Calculated properties

The (110) surface of NbRu5Al4 (P4/mmm) (4.3 Å film) was studied in DFT (r2SCAN), where its theoretical band gap equals 0.00 eV. Within hybrid DFT (HSE06), the (010) surface of SrCaAuAl (Amm2) (6.5 Å film) is found to have a theoretical band gap of 0.00 eV. A (10-10)-oriented film of Ag2CrO2 (about 10 Å thick, with Cu for the outermost Ag) was studied in hybrid DFT (HSE06), where its theoretical band gap equals 0.00 eV. anatase-type TaNO was studied in WC, where its theoretical band gap equals 1.48 eV. In the lab, TaNO (P21/c) shows a band gap of 2.5 eV.